DFT results

AlN(0001) with 0.75 ML NH2 + 0.25 ML NH3 on the surface Al atoms, reaction N-H* + SiMe3(NMe2) → N-SiMe3* + HNMe2 (SiMe3(NMe2) = (dimethylamino)trimethylsilane), 10 Pa gas pressure, 1.00 nm² cell by transition-state theory on rev-vdW-DF2//r2SCAN+rVV10 (remark: not checked against measurements; the polar slab has an unscreened field) → Arrhenius-form activation energy for release of the gaseous product from the surface at 250 °C 0.32 eV, log10 of the desorption rate constant of the gaseous product in s⁻¹ at 250 °C 12.6
amorphous Si3N4 surface with 4.3 NH2 nm⁻² and 4.3 NH nm⁻², reaction [CH3O3S]* + HfCl4 → Cl* + [CH3O3S]HfCl3 at a full inhibitor layer of methanesulfonic acid (bound by MeSO3H + NH2* → CH3SO3* + NH3; 3.4 per nm²), 10 Pa gas pressure, 1.16 nm² cell by transition-state theory on optB88-vdW//r2SCAN+rVV10 (remark: not checked against measurements; its edge-sharing tetrahedra may be unusually reactive; one patch of a glass that a learned potential made; the slab has a lower form; with estimated vibrations) → Arrhenius-form activation energy for release of the gaseous product from the surface at 250 °C 1.13 eV, log10 of the desorption rate constant of the gaseous product in s⁻¹ at 250 °C 8.5